NaCr5Se8 [C2/m]; r²SCAN; m*$_{e}$ along the lightest axis: 0.66 mₑ; largest principal value of the conduction-band effective mass tensor: 2.16 mₑ; conduction-band density of states effective mass: 1.30 mₑ; energy separation to the next conduction band at the CBM: 0.51 eV; minimum energy separation to the next conduction band for states near the CBM: 0.11 eV; lowest hole effective mass in any crystal direction: 0.75 mₑ